Computed values

| Formula | Space group | Theory | Remark | Energy of mixing from CsRbAg6Te4 and CsRbAg6S4 in the C2/m structure [meV/atom] |
|---|---|---|---|---|
| CsRbAg₆Te₂S₂ | Cm, No. 8 | mBEEF | doubtful: it includes the strain energy of another functional's geometry | 6.035 |